crystal, symmetry, system, functional, remark, energy of formation [eV/atom]
KLiS2Zn, "I-4m2, No. 119", -, PBEsol+D3(BJ), doubtful: it includes the strain energy of another functional's geometry, -1.25
TiTa2Al9, C2/m, -, GGA-PBE, doubtful: it includes the strain energy of another functional's geometry, -0.35
GeNa4O6Si, "Cm, No. 8", -, DFT-LDA, doubtful: it includes the strain energy of another functional's geometry, -2.33
GaInP2, "P3m1, No. 156", -, PET-MAD-S 1.6+D3(BJ) (machine-learned potential), -, -0.39
GeSn4SiN8, Pm, -, r²SCAN, doubtful: it includes the strain energy of another functional's geometry, -0.03
AsBrW, "P63mc, No. 186", -, r²SCAN+rVV10, doubtful: it includes the strain energy of another functional's geometry, -0.11
Al8Co3Cu3Ni2, "Pmm2, No. 25", -, GGA-PBEsol, -, -0.49
Pt2Mo-type MoNi2, "Immm, No. 71", -, SevenNet-l3i5 (machine-learned potential), -, -0.11
Bi2Sb2Se3Te3, "C2/m, No. 12", "sheet, 1L", PBE+D3, -, -0.19
Pb3S2Se, "Immm, No. 71", -, PET-OMAD-S (machine-learned potential), -, -0.54
Al2BiSb, "I-42d, No. 122", -, PBEsol+D3(BJ), doubtful: it includes the strain energy of another functional's geometry, 0.10
Al2B2GaP5, "R3m, No. 160", -, GGA-PBEsol, -, -0.23
Hf2S5Se3Sn2, "Cm, No. 8", -, optB88-vdW, doubtful: it includes the strain energy of another functional's geometry, -1.00
HfIn2O7Si, "Cm, No. 8", -, GGA-PBE, -, -2.39
AgF2, P21/c, "sheet, 1 layer", PET-MAD-S 1.6 (machine-learned potential), doubtful: it includes the strain energy of another functional's geometry, -1.19
Al2InMgSi2, "Pmn21, No. 31", -, GGA-PBE, doubtful: it includes the strain energy of another functional's geometry, 0.11